DFT results

Formula, Space group, Case, Functional, Remark, a_iso(⁴⁵Sc) [MHz], b(⁴⁵Sc) (where A_∥ = a + 2b) [MHz]
monoclinic zirconium dioxide, P21/c, "scandium on the zirconium site, charge 0, spin 1/2, about C1 symmetry, nucleus: Sc with 7 O at 2.06 to 2.35 Å, part of the defect, 2.2 Å from the atom with the most spin", PBEsol on HSE06 geometries, "transition-metal guests' couplings missed their lab check; a lower, rearranged state exists", -8.58, -0.25
alpha-Al2O3, R-3c, "Sc on Al's site, charge +1, spin 1/2, about C1 symmetry, nucleus: Sc with 6 O at 1.98 to 2.12 Å, part of the defect, 4.29 Å from the atom with the most spin", DD-PBE0 on HSE06 geometries, transition-metal guests' couplings missed their lab check, 4.71, 1.53